[r²SCAN] TiTa₄Mn₅ [P4/mmm, #123]: modulus of rigidity (G) = 105 GPa, modulus of elasticity in tension = 274 GPa, Poisson's ratio (μ) = 0.30, density = 12.5 g/cm3, inverse volume compressibility = 232 GPa, universal anisotropy = 0.79
[r²SCAN] NbIr₃In₂ [P4/mmm, #123]: imaginary part of the dielectric constant due to interband transitions at 0.5 eV = 30, imaginary part of the dielectric constant due to interband transitions at 0.75 eV = 23, imaginary part of the dielectric constant due to interband transitions at 1 eV = 26, imaginary part of the dielectric constant due to interband transitions at 1.25 eV = 30, imaginary part of the dielectric constant due to interband transitions at 1.5 eV = 25, imaginary part of the dielectric constant due to interband transitions at 2 eV = 18
[r²SCAN+rVV10 shifted to the HSE06 gap] C₂₀H₈Cl₂N₄O₄ [P2₁/c, #14]: principal refractive index at 589 nm (axis inclined 21° to c) = 1.58, nb(589 nm) = 2.20, refractive index for 589 nm light polarised at an angle of 25° to the a-axis = 2.22
[r²SCAN] La₂RuGa₁₂ [P4/nbm, #125]: heat of formation = -0.5 eV per atom
[r²SCAN] Zr2TiAs2 [P4/mbm] (remark: metallic, and in good metals electrons carry most of the heat): ratio of bulk to shear moduli (K/G) = 1.82, P-wave velocity VP = 5.82 km/s, transverse wave speed cT = 3.27 km/s, average sound velocity = 3.64 km/s, ΘD = 411 K, minimal lattice thermal conductivity (k_min) = 0.99 W/m·K
[r²SCAN] LaCo₂Cu [R3̄m, #166]: Co NQCC (absolute value) = 69.4 MHz, highest Co NQR frequency = 14.9 MHz, electric field gradient (EFG) Vzz at copper nuclei = 5.65 ×10²¹ V/m², electric field gradient asymmetry η at the copper nucleus = 0.00, Cu NQCC (absolute value) = 30.0 MHz, highest Cu NQR frequency = 15.0 MHz
[r²SCAN] EuTaO4 [P2/c]: volume per atom = 13 Å³/atom
[r²SCAN+rVV10] elemental chlorine [Cmce, #64]: modulus of rigidity (G) = 6.7 GPa, modulus of elasticity in tension = 17.0 GPa, Poisson's ratio (μ) = 0.27, density = 2.30 g/cm3, inverse volume compressibility = 11.8 GPa, universal anisotropy = 3.9 [measured: density = 2030 kg/m³ (solid, solid at low temperature), bulk modulus = 13.1 GPa (solid)]